DFT results

compound & case & functional & mean Ta-N bond length [Å] & mean Ta-C bond length [Å] & intermolecular d$_{min}$(C···H) [Å] & shortest intermolecular d(H···H) [Å] & shortest intermolecular d(C···C) [Å] \\
\hline
solid Ta(hmds)(CH2tBu)2(C3H9NSi) (CH2tBu has SMILES CC(C)(C)[CH2-], C3H9NSi has SMILES C[Si](C)(C)[N-2]) & molecular crystal, space group P-1, 4 formula units per primitive cell & rev-vdW-DF2 & 1.900 & 2.172 & 2.76 & 2.20 & 3.69 \\